formula  space group  system  theory  remark  result  measured
hexagonal ZnS  -  under biaxial strain of -1.2% in the (112̄0) plane  DFT (PBE)  -  a-axis length 3.821 Å; c-axis length 6.232 Å; theoretical density 4.062 g/cm³; mean distance to the closest neighbouring atom 2.343 Å; minimum first-shell distance around S 2.343 Å; longest S–X distance (X = first-shell neighbor) 2.351 Å  unstrained ZnS (wurtzite 2H, P63mc): density 4.09 g/cm³ (X-ray density); unstrained ZnS (α, P63mc): a = 3.81, c = 6.26 Å (300 K)
Al₅GaAs₆  P3m1  lattice parameters set to GaAl₅P₆ values  DFT (PBEsol)  -  mean distance to the closest neighbouring atom 2.366 Å; average As-site bond length (4 nearest neighbors) 2.367 Å  -
AlY₂InN₄  P4̄m2  -  DFT (PBEsol)  doubtful: the gap is so narrow that the bands may be crossed or inverted  calculated E_g 0.11 eV  -
TiSiC2  P63mc  -  DFT (PBE)  doubtful  hole effective mass (harmonic mean over directions) 0.707 m0  -